Computed values

Task: estimate the DD-PBE0 on HSE06 geometries result for Sr on Hf's site next to Ta on Hf's site in HfO2 in Pca21 (charge -2, spin 1/2, about C1 symmetry, nucleus: Hf with 7 O at 2.03 to 2.25 Å, 3.37 Å from the atom with the most spin) (remark: hardly checked against measurements for such a metal; the electron may be partly the host's own; the isotropic part lacks core polarization).
Answer: ¹⁷⁷Hf Fermi contact hyperfine interaction 8.40 MHz and dipolar ¹⁷⁷Hf hyperfine coupling constant T (A∥ = a_iso + 2T) -0.30 MHz

Q: What does r2SCAN on HSE06 geometries give for a Ta_Hf center in ordered Hf0.5Zr0.5O2 in #7 (polar orthorhombic phase, Hf and Zr in alternate (001) planes, charge -2, spin 1/2, about C1 symmetry, nucleus: Hf with 7 O at 2.06 to 2.44 Å, 3.13 Å from the atom with the most spin) (remark: hardly checked against measurements for such a metal; this charge is never the stable one; the isotropic part lacks core polarization)?
A: The ¹⁷⁷Hf Fermi contact hyperfine interaction is 22.9 MHz and the dipolar ¹⁷⁷Hf hyperfine coupling constant T (A∥ = a_iso + 2T) is 3.75 MHz.

Q: What does DD-PBE0 on HSE06 geometries give for the P_Si–Ti_Hf center in zircon-type HfSiO4 (charge 0, spin 1/2, about C2v symmetry, nucleus: Hf with 8 O at 2.11 to 2.27 Å, 3.71 Å from the atom with the most spin, mean of 2 alike) (remark: hardly checked against measurements for such a metal; the isotropic part lacks core polarization)?
A: The ¹⁷⁷Hf Fermi contact hyperfine interaction is 3.47 MHz and the dipolar ¹⁷⁷Hf hyperfine coupling constant T (A∥ = a_iso + 2T) is 0.33 MHz.

Q: What does PBEsol on HSE06 geometries give for the Hf_Si–V_N center in β-Si3N4 in #176 (charge -2, spin 1/2, on the N site with 3 Si at a mean 1.74 Å, about Cs symmetry, nucleus: Hf with 3 N at 2.06 to 2.07 Å, part of the defect and with the most spin) (remark: hardly checked against measurements for such a metal; the orbital term is left out, and may be large; the isotropic part lacks core polarization)?
A: The ¹⁷⁷Hf Fermi contact hyperfine interaction is -0.58 MHz and the dipolar ¹⁷⁷Hf hyperfine coupling constant T (A∥ = a_iso + 2T) is 15.0 MHz.

Task: estimate the r2SCAN on HSE06 geometries result for the Hf_Si–Hf_Si center in low quartz (SiO2) (charge -1, spin 1/2, about C1 symmetry, nucleus: Hf with 4 O at 1.93 to 1.96 Å, part of the defect, 3.04 Å from the atom with the most spin) (remark: hardly checked against measurements for such a metal; the orbital term is left out, and may be large; the isotropic part lacks core polarization).
Answer: ¹⁷⁷Hf Fermi contact hyperfine interaction 181 MHz and dipolar ¹⁷⁷Hf hyperfine coupling constant T (A∥ = a_iso + 2T) 15.1 MHz

Task: estimate the r2SCAN on HSE06 geometries result for the Ge_Al–Hf_Al center in α-Al2O3 (charge +1, spin 1/2, about C3 symmetry, nucleus: Hf with 6 O at 2.03 to 2.06 Å, part of the defect, 2.78 Å from the atom with the most spin) (remark: this charge is never the stable one; the isotropic part lacks core polarization).
Answer: ¹⁷⁷Hf Fermi contact hyperfine interaction -18.7 MHz and dipolar ¹⁷⁷Hf hyperfine coupling constant T (A∥ = a_iso + 2T) 0.50 MHz

Q: What does r2SCAN on HSE06 geometries give for Hf on Al's site in wurtzite AlN in P63mc (charge -1, spin 1, about Cs symmetry, nucleus: Hf with 5 N at 2.06 to 2.80 Å, part of the defect and with the most spin) (remark: hardly checked against measurements for such a metal; the ground state is unsure; the orbital term is left out, and may be large; the isotropic part lacks core polarization)?
A: The ¹⁷⁷Hf Fermi contact hyperfine interaction is 90.0 MHz and the dipolar ¹⁷⁷Hf hyperfine coupling constant T (A∥ = a_iso + 2T) is 12.1 MHz.

Q: What does HSE give for the Al_Y–Hf_Y center in cubic Y2O3 in #206 (charge 0, spin 1/2, on the Y site with 6 O at a mean 2.28 Å and the Y site with 6 O at a mean 2.28 Å, about C1 symmetry, nucleus: Hf with 6 O at 2.00 to 2.20 Å, part of the defect, 5.19 Å from the atom with the most spin) (remark: hardly checked against measurements for such a metal; the isotropic part lacks core polarization)?
A: The ¹⁷⁷Hf Fermi contact hyperfine interaction is 13.3 MHz and the dipolar ¹⁷⁷Hf hyperfine coupling constant T (A∥ = a_iso + 2T) is 0.18 MHz.